Calculations on a 2D sheet of FeCoTe2 (biaxial strain ε∥ = +2.25%) with DFT (PBE) (remark: doubtful) yield a near-Fermi-level density of states (DOS, window half-width ≈ 0.2 eV) of 0.577 states/eV per atom.
With DFT (PBE), we obtain for Co2IrSi6 (P-3m1) a near-Fermi-level density of states (DOS, window half-width ≈ 0.2 eV) of 0.323 states/eV per atom.
Calculations on Ni4GeSi3 (Pm) with LAK yield a near-Fermi-level density of states (DOS, window half-width ≈ 0.2 eV) of 0.240 states/eV per atom.
Calculations on HfPtSi2 (Pmmm) with SCAN yield a near-Fermi-level density of states (DOS, window half-width ≈ 0.2 eV) of 0.478 states/eV per atom and an avg. Fermi velocity vF of 6.036 10⁵ m/s.
With LAK, we obtain for NbCrN2 (P-6m2) (at the lattice parameters of NbVN2) a near-Fermi-level density of states (DOS, window half-width ≈ 0.2 eV) of 0.530 states/eV per atom, an avg. Fermi velocity vF of 1.820 10⁵ m/s, a DOS spin polarization near EF of 85.84 % and a largest on-site spin moment of 1.120 μB.
Calculations on ilmenite TiFeO3 (R-3) (under biaxial strain of +2.4% in the (0001) plane) with DFT (PBE) yield a near-Fermi-level density of states (DOS, window half-width ≈ 0.2 eV) of 0.427 states/eV per atom, a DOS spin polarization near EF of -100 %, a largest on-site spin moment of 3.599 μB, a strain-induced change in total energy of 11.96 meV atom⁻¹ and a mean biaxial stress (tension positive) of 7.726 GPa. In experiments on unstrained TiFeO3 (R-3), the ordered moment is 4 μB (for Fe, approximate, neutron diffraction).
Calculations on ordered InP0.5Sb0.5 (R3m) with r2SCAN+D3(BJ) yield a near-Fermi-level density of states (DOS, window half-width ≈ 0.2 eV) of 0.023 states/eV per atom.
Calculations on Au3Zn3SnGe (Pm) with rSCAN yield a near-Fermi-level density of states (DOS, window half-width ≈ 0.2 eV) of 0.293 states/eV per atom.
Calculations on InBAsSb (R3m) (at the lattice parameters of GaBAsSb) with DFT-LDA yield a near-Fermi-level density of states (DOS, window half-width ≈ 0.2 eV) of 0.338 states/eV per atom and an avg. Fermi velocity vF of 9.465 10⁵ m/s.
With DFT-LDA, we obtain for FeNiB2 (Amm2) (-2.4% uniaxial strain along [010]) a near-Fermi-level density of states (DOS, window half-width ≈ 0.2 eV) of 0.496 states/eV per atom, an avg. Fermi velocity vF of 2.246 10⁵ m/s, a DOS spin polarization near EF of 4.98 %, a largest on-site spin moment of 0.354 μB, a strain-induced change in total energy of 3.333 meV atom⁻¹ and a uniaxial stress σ (positive in tension) of -5.452 GPa.
Calculations on Ba2Sn3 (Immm) (under biaxial strain of -0.8% in the (010) plane) with DFT (PBEsol) yield a near-Fermi-level density of states (DOS, window half-width ≈ 0.2 eV) of 0.576 states/eV per atom, a strain-induced change in total energy of 0.914 meV atom⁻¹ and a mean biaxial stress (tension positive) of -0.520 GPa.
Calculations on TiMoC2 (R-3m) (ε = +2.4% along [0001], all other strain components zero) with DFT (PBE) yield a near-Fermi-level density of states (DOS, window half-width ≈ 0.2 eV) of 0.342 states/eV per atom, an avg. Fermi velocity vF of 4.997 10⁵ m/s, a strain-induced change in total energy of 9.399 meV atom⁻¹ and a uniaxial stress σ (positive in tension) of 12.32 GPa.
Calculations on FeNi3 (Cmmm) with PW91 yield a near-Fermi-level density of states (DOS, window half-width ≈ 0.2 eV) of 1.003 states/eV per atom, an avg. Fermi velocity vF of 2.915 10⁵ m/s, a DOS spin polarization near EF of -69.71 % and a largest on-site spin moment of 2.685 μB. Measurements on FeNi3 (phase not stated) find an ordered moment of 2.97 μB (for Fe, ordered alloy, order about 0.9 assumed, neutron diffraction).
Calculations on CsScBr3 (P6_3/mmc) (at the lattice parameters of CsTiBr3) with DFT (PBE) yield a near-Fermi-level density of states (DOS, window half-width ≈ 0.2 eV) of 0.390 states/eV per atom.
Calculations on safflorite (cobalt diarsenide) (Pnnm) with WC yield a near-Fermi-level density of states (DOS, window half-width ≈ 0.2 eV) of 0.342 states/eV per atom.
With DFT (PBEsol), we obtain for SrTaO3 (Pm-3m) (at the lattice parameters of SrRuO3) (remark: doubtful) a near-Fermi-level density of states (DOS, window half-width ≈ 0.2 eV) of 0.200 states/eV per atom.